RPBE run on HfSTe, sheet (remark: doubtful) finished: ionization potential (IP) = 4.7 eV
DFT-PBEsol run on Zn2SSe (P-4m2), -1.5% biaxial strain in the (100) plane finished: c-axis lattice parameter = 5.415 Å, ρ_calc = 4.920 g/cm3, average nearest-neighbor distance ⟨d_NN⟩ = 2.344 Å, d_min(Zn–first shell) = 2.319 Å, maximum first-shell bond length around zinc = 2.414 Å, ε_zz (z normal to the (100) plane) = 1.209 %
DFT (r2SCAN) run on AgLiF2 (Pmn2_1, #31) finished: direction-averaged optical dielectric constant = 2.750, static refractive index n(0) averaged over directions = 1.658
DFT-PBEsol run on Zr2PbSrO6 (Pmm2, #25) (remark: doubtful) finished: CBM effective mass = 1.27 m_0